Computed values

B4 C1 in Cm, Si$_{C}$ defect, substitutional site 2a, coordination number 6 with B ligands, mean bond length at the site 1.74 Å by r2SCAN with HSE06 band edges → stable dopant charge state q (the only one) 0.00 e
Rh1 Si1 Ti1 in Pnma, relaxed using the r2SCAN functional, b the shortest axis and c the longest by r2SCAN + spin-orbit coupling + Boltzmann transport with a constant mean free path (remark: the same calculation in r2SCAN missed its lab check; a component's sign depends on the scattering that is assumed) → ordinary Hall coefficient R$_0$ at 295 K in a weak field parallel to a (negative for electron-like carriers) -0.745 ×10⁻¹⁰ m³/C, initial slope dρ_H/dB of the ordinary Hall resistivity for B ∥ b at 295 K (negative if electron-like) 2.26 ×10⁻¹⁰ m³/C, 295 K low-field ordinary Hall coefficient (B along c, electrons negative, holes positive) 0.562 ×10⁻¹⁰ m³/C, ordinary ⟨R$_H$⟩ (295 K, B → 0, orientation average) 0.692 ×10⁻¹⁰ m³/C
antipolar Pbca polymorph of ZrO$_2$ containing 12.5% aluminum in its cation sublattice and 6.25% fluorine in its anion sublattice, fully relaxed, single Zr$_{28}$Al$_4$O$_{60}$F$_4$ SQS by PBEsol (remark: not checked against measurements) → shortest pseudocubic lattice parameter 5.015 Å, intermediate pseudocubic lattice constant 5.054 Å, longest pseudocubic lattice constant 5.226 Å
pristine TiN(100), reaction AlMe3 → AlMe2* + Me* (AlMe3 = trimethylaluminium), 1.16 nm² supercell, gas pressure 10 Pa by transition-state theory on optB88-vdW//r2SCAN+rVV10 (remark: r2SCAN+rVV10 missed its lab check on sticking probabilities; with estimated vibrations) → base-10 logarithm of the unimolecular rate constant from the adsorbed state in s⁻¹ at 250 °C -0.7
C2H6 adsorbed on Ru(10-11) by rev-vdW-DF2 (remark: this method missed its lab check on binding energies) → harmonic free energy of adsorption at 10 Pa and 200 °C 0.64 eV, harmonic free energy of adsorption at 10 Pa and 300 °C 0.84 eV, harmonic free energy of adsorption at 10 Pa and 400 °C 1.04 eV
single Ag atom on freestanding monolayer 1H-TaS$_2$ with an O_S substitutional defect in the upper face by rev-vdW-DF2 (remark: not checked against measurements) → penetration barrier from above, relative to the landing site 3.78 eV, crossing barrier from the lower face to the upper face, with the landed adatom as initial state 3.96 eV
bare Si(100), with buckled dimers (p(2×2)), band of the symmetric N-C stretch of CH3 bonded to N (mixed with the rock of CH3 bonded to N; Si-N stretch of N bonded to two C and Si; one mode per cell) at the reacting site after the step SiMe3(NMe2) → SiMe3* + NMe2*, 1.2 nm² cell by r2SCAN+rVV10 (remark: the product may have lower forms) → harmonic vibrational frequency 999 cm^-1, harmonic frequency with H replaced by D 849 cm^-1
amorphous In-Ga-Zn-O (In:Ga:Zn = 3:1:1), In atom (bonded to 5 O; to 6 O without the defect; 2.39 Å from the defect) at an O vacancy (charge 0; the missing O was bonded to 3 In and 1 Ga; nearest metals Ga at 1.6 Å, In at 1.8 Å, In at 2.4 Å, In at 2.7 Å and In at 3.4 Å) by r2SCAN (remark: such values missed their lab check, which had only other elements; a learned potential made the glass) → C_Q (e²qQ/h) of ¹¹⁵In -131 MHz, EFG tensor asymmetry 0.60
the gas-phase reaction InBr3(PH3) → InBr3 + PH3 by a collision-limit estimate on ωB97M(2)//PBE0-D3(BJ) (remark: not checked against measurements) → log10 of the upper limit to the high-pressure-limit rate constant (s⁻¹) at 200 °C 10.0, log10 of the upper limit to the high-pressure-limit rate constant (s⁻¹) at 300 °C 11.2, log10 of the upper limit to the high-pressure-limit rate constant (s⁻¹) at 400 °C 12.1
palladium at the coincidence-lattice interface of copper (111) with the tantalum-terminated (0001) face of WC-type TaN, most open Cu site substituted (one solute per 0.66 nm²), 4:3 commensurate cells, misorientation 30°, TaN strains -0.6% and -0.6% by r2SCAN (remark: not checked against measurements; an idealized interface, with no sites tried inside the TaN) → ΔE$_{seg}$ (bulk Cu substitutional reference, negative = exothermic segregation) -0.18 eV
amorphous In-Ga-Zn-O (In:Ga:Zn = 4:2:3), Zn atom (bonded to 4 O; 3.09 Å from the defect) at an O vacancy holding two H (charge +2; as one H on metal and a hydroxyl; the missing O was bonded to 3 In; nearest metals In at 2.0 Å, In at 2.2 Å, In at 2.2 Å, Ga at 3.0 Å and Zn at 3.1 Å) by r2SCAN (remark: such values missed their lab check; a learned potential made the glass) → C_Q(⁶⁷Zn) 20.8 MHz, EFG tensor asymmetry 0.49
gaseous TaCl5(NHMe2)⁺, doublet, in loosely held pieces, cation of: pentachloro(dimethylamine)tantalum by ωB97X-D3(BJ) → energy of zero-point vibrations 2.671 eV
cubic Y$_2$O$_3$, Al$_{Y}$ defect, charge state 0, at the Y site coordinated by 6 O at 2.25–2.33 Å by r2SCAN (remark: such values missed their lab check, which had only other elements) → initial-state contribution to the Y 3d XPS binding-energy shift from the pristine crystal, averaged over 2 atoms 3.5 Å from the defect centre -0.15 eV, initial-state contribution to the Y 3d XPS binding-energy shift from the pristine crystal, averaged over 2 atoms 3.6 Å from the defect centre 0.08 eV, initial-state contribution to the Y 3d XPS binding-energy shift from the pristine crystal, averaged over 2 atoms 3.7 Å from the defect centre -0.05 eV, initial-state contribution to the Y 3d XPS binding-energy shift from the pristine crystal, averaged over 3 atoms 3.8 Å from the defect centre 0.12 eV, initial-state contribution to the Y 3d XPS binding-energy shift from the pristine crystal, averaged over 2 atoms 3.9 Å from the defect centre 0.32 eV
gas-phase reaction YCl2(NHMe) → YCl2 + NHMe by PBE0-D3(BJ) → d(Y-N) to the leaving ligand in the reactant 2.091 Å, Wiberg-Mayer bond order to the leaving group (total) 1.06, relaxed bond force constant k$_{relaxed}$ for the bond that dissociates 270 N/m, total Bader charge of the departing ligand in the reactant complex -0.62 e, D$_e$ (frozen fragment geometries) 392 kJ/mol
methylated a-SiO$_2$ representing SiOCH, with surface densities of 2.8 nm⁻² for Si-CH$_3$ and 1.4 nm⁻² for OH, reaction O-H* + Si2Cl6 → O-Si(SiCl3)Cl2* + HCl at a full inhibitor layer of (dimethylamino)trimethylsilane (bound by SiMe3(NMe2) + H* → SiC3H9* + C2H7N; 0.7 per nm²), 1.45 nm² supercell, gas pressure 10 Pa by transition-state theory on HSE06-D3(BJ)//r2SCAN+rVV10 (remark: not checked against measurements; one patch of a glass that a learned potential made; the slab may have a lower form; with estimated vibrations) → base-10 logarithm of the per-site net rate in s⁻¹ at 250 °C, assuming no competing reactions -9.5, base-10 logarithm of the per-site net rate in s⁻¹ at 400 °C, assuming no competing reactions -7.7, base-10 logarithm of the per-site net rate in s⁻¹ at 550 °C, assuming no competing reactions -6.6
SiCl$_4$ adsorbed at the Ru/Si-terminated (110) face of CsCl-type RuSi by optB88-vdW//rev-vdW-DF2 (remark: the same calculation in rev-vdW-DF2 missed its lab check on binding energies) → harmonic free energy of adsorption at 10 Pa and 200 °C 0.66 eV, harmonic free energy of adsorption at 10 Pa and 300 °C 0.89 eV, harmonic free energy of adsorption at 10 Pa and 400 °C 1.12 eV